DFT results

r2SCAN meta-GGA predicts that ScPdGa2 (Cmcm) has an average Bader charge of Sc of 1.58 e, an average Bader charge of Pd of -1.24 e and an average Bader charge of Ga of -0.17 e.